Calculated properties

SrLaPd2Sb2 (space group P-3m1) was studied in r²SCAN+rVV10, where its interband contribution to ε$_{2}$ at 3 eV equals 9.1 and its interband contribution to ε$_{2}$ at 5 eV equals 6.9.

Within r2SCAN, tetragonal RuTlCs$_{2}$OF$_{5}$ (space group I4mm) is found to have a magnitude of the Ru spin magnetic moment with spin-orbit coupling of 0.90 μB and a magnitude of the O spin magnetic moment with spin-orbit coupling of 0.42 μB.

Within r2SCAN, orthorhombic Co$_{2}$Ca$_{3}$Ge$_{7}$ (space group Cmmm) is found to have a CIE L* of 75, a redness (a*) of 3, a CIELAB b* (+ yellow, − blue) of -3 and a CIELAB chroma of 4.

Within r2SCAN, monoclinic TaTiAcO$_{6}$ (space group C2) is found to have a nearest-neighbour Ti–O distance of 1.89 Å, a nearest-neighbour Ta–O distance of 1.93 Å and a nearest-neighbour Ac–O distance of 2.52 Å.

Within r²SCAN+rVV10, monoclinic C$_{16}$H$_{8}$I$_{2}$N$_{2}$O$_{2}$ (space group P2$_{1}$/c) is found to have an average partial charge on carbon by Bader partitioning of 0.21 e, an average partial charge on hydrogen by Bader partitioning of 0.19 e, an average partial charge on oxygen by Bader partitioning of -1.19 e, an average partial charge on nitrogen by Bader partitioning of -1.34 e and an average partial charge on iodine by Bader partitioning of 0.11 e.

monoclinic C$_{7}$H$_{11}$N$_{3}$O (space group P2$_{1}$/m) was studied in HSE06, where its calculated E$_{g}$ equals 5.4 eV.

Within r²SCAN+rVV10, trigonal InScSrCl$_{6}$ (space group P$\bar{3}$1c) is found to have a basal-plane hole effective mass of 0.94 m0 and a hole effective mass along the c axis of 0.95 m0.

Within r²SCAN+rVV10, monoclinic Cs$_{2}$GeB$_{4}$S$_{9}$ (space group C2) is found to have a heat of formation of -0.8 eV/atom.

tetragonal Cr$_{3}$O$_{4}$ (space group I4$_{1}$/amd) was studied in r²SCAN+SOC, where its magnetic anisotropy energy density equals 0.86 MJ/m³ and its magnetocrystalline anisotropy (MCA) equals 0.13 meV per magnetic atom.

Lu2ZnO4 (space group Fd-3m) was studied in r2SCAN, where its n(O 2p) per atom summed over filled states equals 5.0 and its O 2p-band center vs. VBM (occupied states) equals -2.19 eV.

orthorhombic Rh$_{2}$NiMo (space group Pmmn) was studied in r2SCAN, where its stiffness matrix element C$_{11}$ equals 491 GPa, its stiffness matrix element C$_{12}$ equals 170 GPa, its stiffness matrix element C$_{13}$ equals 207 GPa, its stiffness matrix element C$_{22}$ equals 457 GPa, its stiffness matrix element C$_{23}$ equals 187 GPa and its stiffness matrix element C$_{33}$ equals 430 GPa.

Within r2SCAN, monoclinic Hf$_{2}$CsBr$_{9}$ (space group P2/c) is found to have a bandgap (r2SCAN, SOC not included) of 3.39 eV.